Zr8Ir3Rh3Co2 in Cm by r2SCAN+rVV10 => density of states within about 0.4 eV of the Fermi energy 0.611 states/eV per atom, Zr4Rh3Co–Zr4Ir3Co mixing energy (Pm endmembers as reference) -10.07 meV/atom
ZrNi4Cu intermetallic in F-43m, neutral Zr(Cu) center, 24-atom cell by LDA => density of states within about 0.4 eV of the Fermi energy 0.689 states/eV per atom
Ag2PO4 in I4/mmm, neutral v(O) center, 28-atom cell by PBEsol => density of states within about 0.4 eV of the Fermi energy 0.326 states/eV per atom
MAX-phase Ti2AlN, Na(Ti) center, 1 in 16 by HSE06 => density of states within about 0.4 eV of the Fermi energy 0.312 states/eV per atom
magnesium iridium palladium germanide (Mg4IrPdGe2) in P-6m2, Sn(Ge) center (next to 3 Ir), 25% Sn by r2SCAN+D3(BJ)-ATM => density of states within about 0.4 eV of the Fermi energy 0.187 states/eV per atom
scandium rhodium nickel silicide (ScRhNiSi3) in C2/m by HSE06 => density of states within about 0.4 eV of the Fermi energy 0.289 states/eV per atom
Nb2WCN2 in P-6m2, S(N) center, 1 in 8 by PBEsol => density of states within about 0.4 eV of the Fermi energy 0.270 states/eV per atom
Ba4AuGa in P4/mmm by r2SCAN+SOC => density of states within about 0.4 eV of the Fermi energy 0.926 states/eV per atom
HfPt6Ga in P4/mmm by rev-vdW-DF2 => density of states within about 0.4 eV of the Fermi energy 0.491 states/eV per atom
nickel boride (Ni2B) in I4/mcm, Sc(Ni) center, 1 in 16 by LDA => density of states within about 0.4 eV of the Fermi energy 0.540 states/eV per atom
Nb5C2 in P-1, neutral Nb vacancy (site 1 of 3), 28-atom cell by HSE03 => density of states within about 0.4 eV of the Fermi energy 0.554 states/eV per atom
Ca2MgPt4Al3 in P-4m2, Li substituting for Mg, 1 in 4 by AM05 => density of states within about 0.4 eV of the Fermi energy 0.421 states/eV per atom
Ti8Al2C3N3 in P-3m1, Ga(Al) center, 25% Ga by r2SCAN => density of states within about 0.4 eV of the Fermi energy 0.312 states/eV per atom
Ta2Co intermetallic in I4/mcm by r2SCAN => density of states within about 0.4 eV of the Fermi energy 0.871 states/eV per atom
BaNbP2O8 in C2/m by PBEsol (remark: doubtful: the average over energy may be far from the value at the Fermi level itself, and can even change the other way) => density of states within about 0.4 eV of the Fermi energy 0.515 states/eV per atom
TiNiCu4Al2 intermetallic in Pmmm, neutral Ni(Al) center (next to 2 Al, 8 Cu and 2 Ti), 32-atom cell by PBEsol => density of states within about 0.4 eV of the Fermi energy 0.623 states/eV per atom